DFT results

ZrHfGe2Sb2 [P4mm], on the lattice of ZrNbGe2Sb2 by r2SCAN => theoretical band gap 0.00 eV
AlGa2NP2 [I-4m2], uniaxial strain ε = +1.5% along [001] by revPBE0 => theoretical band gap 2.13 eV
lanthanum nickel platinum silicide (La4NiPt3Si4) [C2], external pressure of 1 GPa by PBEsol => density of states within about 0.4 eV of the Fermi level 0.702 states/eV per atom
potassium sodium gold oxide (K2NaAuO) [P4/mmm] by SevenNet-l3i5+D3(BJ) (machine-learned potential) => lowest optical phonon at the zone centre (negative if imaginary) 41.63 cm⁻¹
AsCoS [Pmn21] by PET-OMat-S (machine-learned potential) (remark: without LO-TO splitting) => highest zone-center phonon frequency 360 cm-1
ruthenium phosphide (Ru3P2) [P-3m1] by r2SCAN => density of states within about 0.2 eV of the Fermi level 0.466 states/eV per atom
rhombohedral Br3CsGe [R3m], constrained to the CsGeCl3 lattice by SOGGA => theoretical band gap 0.00 eV
In3BN4 [P-43m], at 9 GPa by PBEsol => volume 11.8 Å³/atom
monoclinic Cu2S3Si [Cc] by r2SCAN => lowest optical phonon at the zone centre (negative if imaginary) 70.13 cm⁻¹, mean electronic relative permittivity 7.895, long-wavelength refractive index (mean over directions) 2.810
Al5O3P3 [Pmm2] by PBEsol => mean electron effective mass 0.35 m_e
intermetallic RuRhInSn [F-43m] by optB88-vdW (remark: without LO-TO splitting) => highest zone-center phonon frequency 160 cm-1
ClHK2S [P21/m] by revTPSS (remark: doubtful: it includes the strain energy of another functional's geometry) => formation energy -1.25 eV/atom
Si2Ge3C [Imm2], +1% biaxial strain in the (001) plane by GFN1-xTB (tight binding) (remark: without LO-TO splitting) => highest zone-center phonon frequency 488 cm-1
LaYNb4Ru6 [I4/mmm] by HSE06 => theoretical band gap 0.00 eV
orthorhombic Cu2GeSe3 [Imm2], -0.5% biaxial strain parallel to (010) by r2SCAN => longest distance from Se to its first shell of neighbours 2.499 Å, strain normal to the (010) plane 0.371 %
MnFeAl2 [P4/mmm] by LDA => density of states within about 0.4 eV of the Fermi level 1.000 states/eV per atom, spin polarisation near the Fermi level -38.78 %, largest spin moment on one atom 2.023 μB
intermetallic NiGaSn [F-43m] by N12 => lowest optical phonon at the zone centre (negative if imaginary) 156.7 cm⁻¹
rubidium potassium sulfide (RbKS) [F-43m] by LDA => formation energy -1.31 eV/atom
Hg2Mg2SSeTe2 [Amm2] by Hartree-Fock+SOC => volume 31.8 Å³/atom
copper oxide (Cu2O3) [Fdd2] by PBEsol0 => theoretical smallest direct gap 2.416 eV
Ag2At6InLi3 [P31m] by HSE06 => formation energy -0.99 eV/atom
intermetallic HfIr2Cu [I4/mmm] by PBEsol => elastic Debye temperature 305.0 K
InNbO4 [I41/a], on the lattice of BiNbO4 by r2SCAN => mean distance to the nearest neighbour 1.973 Å, mean distance from the In site to its 8 nearest neighbours 2.424 Å
AcAlLi2SSe2Te [P1] by PBE0 => theoretical band gap 3.46 eV